Q: What does HSE06 ΔSCF on r²SCAN+rVV10 geometries give for a surface Hf atom (bonded to 6 O, and to N of the adsorbate; 3.0 Å below the adsorbate-free surface's top heavy atom) beside the adsorbed product of the step O-H* + Hf(NMe2)4 → O-Hf(NMe2)3* + HNMe2 on amorphous HfO2 bearing 6.7 OH groups per square nanometer (0.84 nm⁻² coverage) (remark: its lab check passed, but had no case like this; one small patch, and a learned potential made the glass; the product may have lower forms; less sure for a transition metal in a compound)?
A: The Hf 4f7/2 core-level shift with respect to the substrate line is 0.56 eV.

Task: estimate the PBEsol ΔSCF on r²SCAN+rVV10 geometries result for a Hf atom (in C4H14HfN3; bonded to 3 N, and to 2 O of the surface) of the adsorbed product of the step O-Hf(C5H5)(NMe2)2* + NH3 → O-Hf(NH2)(NMe2)2* + CpH (earlier: HfCp(NMe2)3 binds at O-H and loses NMe2 as HNMe2) on α-cristobalite SiO2(101) with 4.9 single silanols per nm² (coverage 0.61 per nm²) (remark: not checked against measurements; the product may have lower forms; less sure for a transition metal in a compound).
Answer: Hf 4f7/2 core-level shift relative to Hf bonded to 3 N and 5 C in gas-phase HfCp(NMe2)3 0.60 eV